DFT results

When a titanium-on-silicon substitution paired with a vacancy on the silicon sublattice (Ti_Si–V_Si) in 4H-SiC (4H polytype, charge -3, spin 1/2, on the hexagonal site of Si and the quasi-cubic site of Si, about C1 symmetry, nucleus: C with 3 Si at 1.80 to 1.82 Å, 3.37 Å from the atom with the most spin) is calculated with DD-PBE0 on HSE06 geometries (remark: rough, as it's sensitive to the k-mesh), the isotropic ¹³C hyperfine coupling a is 15.6 MHz and the axial ¹³C hyperfine coupling b (A∥ = a + 2b) is 6.98 MHz.

We ran r²SCAN-D4/SMD//B3LYP-D4 on the aqueous cleavage of the Si-Br bond of Si(SiH3)3-Br (a cluster model of silicon after a halogen's etch) by H3PO4 (3 further explicit waters, etchant at 1 mol/L, associative path) (remark: this method missed its lab check; the change with temperature is unreliable; rough, as its top isn't a saddle) and found that its log10 of the Eyring rate per bond in s⁻¹ (80 °C, 1 mol/L of etchant) is 3.8 and its log10 of the Eyring rate per bond in s⁻¹ (160 °C, 1 mol/L of etchant) is 3.7.

We ran DD-RSH-CAM on a zirconium-on-yttrium substitution (Zr_Y) in yttrium aluminum garnet (Y3Al5O12) (remark: this method missed its lab check) and found that its highest stable charge is 1 e.

When polar orthorhombic (Pca21) HfO2 with Lu on 12.5% of the cation sites and Nb on 12.5% of the cation sites (stress-free, one quasi-random Hf24Lu4Nb4O64 cell, uniform polarization reversal with the polar and spacer layers swapping roles) is calculated with LDA (remark: not checked against measurements), the energy of the reversed state relative to the start, with the dopants left in place is -3.1 meV per formula unit and the spontaneous polarization (half the charge switched along c) is 57.1 μC/cm².

When the etch step (*Si)2GeCl2 → the surface without it + GeCl2(g) (GeCl2 leaving; once the site has reacted with 1 Cl2) on Si0.5Ge0.5(100)-(2×1) with its dimer atoms each bearing one Cl (one Ge at the site coordinated before the step to Cl at 2.14 and 2.24 Å and Si at 2.37 and 2.46 Å, 1.22 nm² simulation cell) is calculated with HSE06-D3(BJ)//r²SCAN+rVV10 (remark: r2SCAN+rVV10 missed its lab check on barriers; a lower path may exist; includes the strain of a crowded layer; one random arrangement of the alloy), the activation barrier is 1.49 eV and the reverse barrier (from the adsorbed products) is 0.63 eV.

We ran B2GP-PLYP-D3(BJ)//ωB97X-D3(BJ) on gaseous Sn(OAc)2 (name: bis(acetato)tin) (remark: not checked against measurements) and found that its vertical ionization energy is 9.24 eV, its adiabatic ionization energy is 8.79 eV, its adiabatic electron affinity (the anion is rearranged) is 0.72 eV and its anion vertical detachment energy (the anion is rearranged) is 1.72 eV.

When a full inhibitor layer of (dimethylamino)trimethylsilane (bound by SiMe3(NMe2) + H* → SiC3H9* + C2H7N) on Cu2O(100) model of the Cu native oxide, with 5.6 bridging OH sites per nm² (2.8 molecules per nm² in a 1.43 nm² surface cell) is calculated with r²SCAN+rVV10, the highest occupied level of the slab (relative to vacuum) is -3.82 eV and the lowest unoccupied level of the slab (relative to vacuum) is -2.66 eV.

We ran r2SCAN on an O vacancy near the interface of HfO2/SiO2 on Si(110) (0.9 Å into the amorphous HfO2 from interface 2, the first interface of SiO2 with HfO2, at a site bonded to 3 Hf, Fermi level at the VBM of Si, against O2 molecules) (remark: one site in one model; not checked against measurements) and found that its formation energy (charge +1) is 6.20 eV and its formation energy (charge 0) is 6.64 eV.

When amorphous indium gallium zinc oxide (In:Ga:Zn = 3:1:2 in atomic ratio) with interstitial oxygen (site whose relaxed geometry at charge 0 is a peroxide anion, cation neighbors In at 2.15 and 2.17 Å for one O, Zn at 2.00 Å and In at 2.26 Å for its partner) is calculated with HSE06 (remark: a learned potential made the glass; not checked against measurements, and a related check on crystals missed; a single hole may be bound too weakly; one site in one model), the effective correlation energy U is -0.52 eV.

When an O atom (neighbours Ga at 1.82 Å (which has 3 O), In at 2.18 Å (5 O), In at 2.18 Å (6 O); 3.13 Å from the defect) at an O vacancy (charge +1; the missing O was bonded to 3 In and 1 Ga; nearest metals In at 1.7 Å, Ga at 2.0 Å, In at 2.5 Å, In at 2.5 Å and Zn at 3.3 Å) in a-InGaZnO4 at a low density of 5.53 g/cm³ is calculated with HSE06 on r²SCAN geometries (remark: a learned potential made the glass; this form is never the stable one in HSE06), the net s spin on the atom (in its PAW sphere) is 0.004 electrons and the net p spin on the atom (in its PAW sphere) is 0.054 electrons.

We ran r2SCAN on an O atom (neighbours Zn at 1.90 Å (which has 3 O), Zn at 1.98 Å (4 O), Zn at 2.00 Å (4 O), In at 2.24 Å (6 O); 2.55 Å from the defect) at an O vacancy (charge +2; the missing O was bonded to 2 In and 2 Zn; nearest metals Zn at 2.1 Å, In at 2.1 Å, In at 2.5 Å, Zn at 2.7 Å and Zn at 3.3 Å) in amorphous indium gallium zinc oxide with an atomic ratio of In:Ga:Zn = 1:1:2 (remark: such values missed their lab check; a learned potential made the glass; the sign means little, as η is near 1) and found that its quadrupole coupling C_Q of ¹⁷O is -1.57 MHz and its field-gradient asymmetry η is 0.96.

We ran LDA on a superlattice built from repeated rutile TiO2/SnO2 (001) bilayers (1 and 3 cation planes in turn, stress-free, space group Cmmm, the ideal rutile cell's axes a ≤ b, single domain at 0 K and fixed strain) (remark: the same calculation in r2SCAN+rVV10 missed its lab check; undoped rutile TiO2 comes out much too soft) and found that its permittivity between fields of ±1 MV/cm (normal to the layers) is 18.6, its polarization induced by 1 MV/cm (normal to the layers) is 1.56 μC/cm² and its energy density stored at 1 MV/cm (normal to the layers) is 0.78 J/cm³.

When a chromium-on-gallium substitution (Cr_Ga) in wurtzite GaN (charge-state-specific ground-state geometry) is calculated with r2SCAN (remark: not checked against measurements), the transition level above valence band (+1/0) is 1.84 eV, the pressure coefficient of the transition level's height above the valence band (+1/0) is 9 meV/GPa and the pressure coefficient of the transition level's depth below the conduction band (+1/0) is 26 meV/GPa.

When a magnesium-on-indium substitution (Mg_In) in zinc-blende InP (space group F-43m, No. 216) (in the q = -1 charge state) is calculated with r2SCAN, the distance from Mg to P (the 4 nearest P) is 2.53 Å and the stretching force constant between Mg and P (the 4 nearest P) is 4.2 eV/Å².

We ran rev-vdW-DF2//r²SCAN+rVV10 on SiCl4 adsorbed on fluorinated wurtzite ZnO(0001), with 5.6 bridging F per nm² (associative (non-dissociative) adsorption at 0.92 nm⁻²) (remark: not checked against measurements; the slab has an unscreened polarization field; at best metastable, as a reacted form is lower in r2SCAN+rVV10; a bond of the surface opens) and found that its adsorption energy (negative if bound) is -1.08 eV.

When the band of the Si-O stretch of OH bonded to Si (mixed with the motion of the slab's own bonds; the lower in wavenumber of 2 such; 2 modes per cell) at the reacting site before the step O-H* + O-HfCl3* → (O)2HfCl2* + HCl (earlier: HfCl4 binds at O-H and loses Cl as HCl) on amorphous SiO2 with 4.1 OH per nm² (1.5 nm² cell) is calculated with PBEsol (remark: one small patch, and a learned potential made the glass), the mean length of the stretching bonds is 1.617 Å.

When the reaction Co(tmeda)* → Co(CH3N(CH2)CH2CH2N(CH3)CH3)* + H* on Al/Co-terminated CoAl(110) (tmeda: tetramethylethylenediamine) is calculated with optB88-vdW//rev-vdW-DF2 (remark: this method puts whole depositions too far uphill), the reaction energy (each species adsorbed separately) is 0.17 eV.

When AlMe3 adsorbed on amorphous Si3N4 with 4.3 F and 4.3 NH per nm² (associative (non-dissociative) adsorption at 0.86 nm⁻²) is calculated with r²SCAN+rVV10 in VASP (remark: not checked against measurements; one small patch, and a learned potential made the glass; the surface is metastable, as it has a lower form), the adsorption energy (against half a free Al2Me6 molecule) is -0.52 eV.

When an O vacancy holding two H in amorphous In-Ga-Zn oxide (In:Ga:Zn = 5:1:6) (7 sampled sites that can trap electrons, Fermi level at the conduction band minimum) is calculated with r2SCAN (remark: a learned potential made the glass; not checked against measurements), the share of sites whose stable charge is +2 is 100 %.

When La7Rh3 (space group P6_3mc, No. 186) (r2SCAN-relaxed structure) is calculated with LAK + Boltzmann transport with a constant mean free path (remark: the same calculation in r2SCAN missed its lab check), the ordinary weak-field Hall coefficient at 295 K (negative if electron-like) (field along a) is 2.38 ×10⁻¹⁰ m³/C, the ordinary weak-field Hall coefficient at 295 K (negative if electron-like) (field along c) is -1.41 ×10⁻¹⁰ m³/C and the ordinary weak-field Hall coefficient at 295 K (negative if electron-like) (averaged over directions) is 1.11 ×10⁻¹⁰ m³/C.

When gaseous ScCp2Br is calculated with PBE0-D3(BJ), the shortest Sc-C distance (centre to ligand) is 2.449 Å, the longest Sc-C distance (centre to ligand) is 2.468 Å, the Sc-Br distance (centre to ligand) is 2.529 Å, the intrinsic atomic orbital charge on the central Sc is 1.26 e and the Bader charge on the central Sc is 1.83 e.

We ran HSE06 + Boltzmann transport with a constant mean free path on Sc3RhC4 (space group Immm, No. 71) (r²SCAN geometry, a < b < c setting) (remark: the same calculation in r2SCAN missed its lab check; the lattice has imaginary phonons at 295 K in one or more functionals; a component's sign depends on the scattering that is assumed; so anisotropic that a polycrystal's value can lie far from the mean) and found that its ordinary weak-field Hall coefficient at 295 K (negative if electron-like) (field along a) is -4.32 ×10⁻¹⁰ m³/C, its ordinary weak-field Hall coefficient at 295 K (negative if electron-like) (field along b) is 6.12 ×10⁻¹⁰ m³/C, its ordinary weak-field Hall coefficient at 295 K (negative if electron-like) (field along c) is 2.93 ×10⁻¹⁰ m³/C and its ordinary weak-field Hall coefficient at 295 K (negative if electron-like) (averaged over directions) is 1.57 ×10⁻¹⁰ m³/C.

When a surface W atom (bonded to 10 W, and to O of the adsorbate; 0.1 Å above the adsorbate-free surface's top heavy atom) beside intact adsorbed EtOH on uncovered (110) face of tungsten (adsorption density 0.88 nm⁻²) is calculated with r²SCAN on r²SCAN+rVV10 geometries, the Bader charge of W (ground state) is 0.23 e and the Bader charge of W (with the core hole, counting its charge) is -0.34 e.

When Pt2Al3 (space group P-3m1, No. 164) is calculated with RPBE//rev-vdW-DF2 (remark: not checked against measurements), the harmonic free energy of formation at 200 °C is -0.961 eV/atom, the harmonic free energy of formation at 300 °C is -0.958 eV/atom and the harmonic free energy of formation at 400 °C is -0.954 eV/atom.

When the gas-phase reaction Ni(MeCp)2 + NH3 → Ni(MeCp)(NH2) + MeCpH is calculated with CCSD(T)//PBE0-D3(BJ) (remark: not checked against measurements; a large T1 diagnostic), the reaction enthalpy at 298 K is 143.2 kJ/mol.

When the reaction Si-H + HF → Si-F + H2 of one molecule with one Si-H bond in silicon-rich amorphous SiN:H containing 13 at.% hydrogen (modeled as Si52N56H16) (at one 1.49 Å bond picked for a low transition state, with the attacked Si bonded to 1 H, 2 N and 1 Si, and the leaving H to 1 Si, at the transition state) is calculated with r²SCAN+rVV10 (remark: the glass is a bond-switching model), the Bader charge of the attacked Si is 2.32 e, the Bader charge of the leaving H is -0.47 e, the Bader charge of the molecule's F is -0.78 e and the Bader charge of the transferred H is 0.43 e.

When the reaction Hf(NMe2)4 → HfC8H24N4(H)* (in which the surface's O-H bond parts, with what it took from the surface in brackets; Hf(NMe2)4 = tetrakis(dimethylamido)hafnium) at a full inhibitor layer of hexanethiol (bound by HexSH + OH* → C6H13S* + H2O; 4.2 per nm²), less one molecule per cell, on OH-terminated amorphous HfO2 (6.7 OH nm⁻²) (surface cell area 1.19 nm², p = 10 Pa) is calculated with transition-state theory on ωB97M-V//r²SCAN+rVV10 (remark: not checked against measurements; from a constrained structure, not a true saddle; one patch of a glass that a learned potential made; the reference layer relaxed to a lower form; the top may be a constrained point on the way into the layer; with estimated vibrations), the Arrhenius activation energy of the reaction from the adsorbed state (250 °C) is 0.45 eV, the log10 of the rate constant of the reaction from the adsorbed state in s⁻¹ (250 °C) is 7.7, the log10 of the reverse rate constant in s⁻¹ (250 °C) is 10.2 and the log10 of the forward rate per site in s⁻¹, ignoring the reverse reaction (250 °C) is 0.4.

We ran ωB97M-V//PBE0-D3(BJ) on the gas-phase reaction Zr(MeCp)2Me(OMe) → Zr(MeCp)2(OMe) + Me (remark: not checked against measurements) and found that its bond dissociation enthalpy at 298 K is 252.5 kJ/mol, its Gibbs energy of reaction at 298 K and 1 bar is 203 kJ/mol, its Gibbs energy of reaction at 500 K and 1 bar is 169 kJ/mol and its Gibbs energy of reaction at 700 K and 1 bar is 136 kJ/mol.

When the gas-phase dissociative ionization e⁻ + GeCl4(py) → GeCl3(py)⁺ + Cl + 2 e⁻ (py: pyridine) is calculated with PBE0-D3(BJ)//ωB97X-D3(BJ) (remark: not checked against measurements), the thermochemical threshold energy at 0 K is 9.08 eV.

When the post-reactive complex for MoO2Br2 + SiH(CH3)3 → MoH(O)2Br + SiBr(CH3)3 (ligand exchange, gas phase) (singlet state) is calculated with ωB97X-D3(BJ), the Si-Br distance (bond that the reaction forms) is 2.29 Å and the Si-Br Mayer bond order (bond that the reaction forms) is 0.88.

We ran r²SCAN with semicore states on an O atom (bonded to 3 In and 1 Ga at 1.89 to 2.33 Å) in amorphous indium gallium zinc oxide with an atomic ratio of In:Ga:Zn = 10:1:1 (quenched, defect-free, sample ID 1) (remark: such values missed their lab check; a learned potential made the glass) and found that its quadrupole coupling C_Q of ¹⁷O is -2.31 MHz.

We ran HSE06 ΔSCF on r²SCAN geometries on a chlorine-on-oxygen substitution (Cl_O) in monoclinic ZrO2 (charge -1, on the O site with 3 Zr at 2.05 to 2.16 Å, atom: O with 4 Zr at 2.06 to 2.28 Å, 4.4 Å from the defect) (remark: such values missed their lab check; less sure, as charge may have moved towards the hole) and found that its core-level O 1s binding-energy shift (relative to the same site in the perfect crystal) is 0.25 eV and its core-level O 1s binding-energy shift (relative to the mean over O's sites in the perfect crystal) is 0.50 eV.